Simulation summary

Crystal, Symmetry, System, Method, Result
ordered Ga1.5Al0.5O3, Cm, biaxially strained by +2% in the (001) plane, GFN1-xTB (tight binding), volume 11 Å³ per atom
AlBN2, R3m, at 2.5 GPa, DFT (PBEsol), static dielectric constant 10